Calculated properties

We ran DFT (r2SCAN) on ZrV2B2 (I4/mmm) and found that its states at the Fermi level is 0.42 per eV per atom.